Compound, Symmetry, System, Method, Result
C2SiN4, Pm, -, PBEsol, volume 7.5 Å³/atom
SrPbZr2O6, Pmm2, +1.6% biaxial strain in the (010) plane, PBE, lattice constant a 4.213 Å; lattice constant b 8.242 Å; lattice constant c 4.332 Å; density 6.328 g/cm³; mean distance to the nearest neighbour 2.154 Å; shortest distance from O to its first shell of neighbours 1.978 Å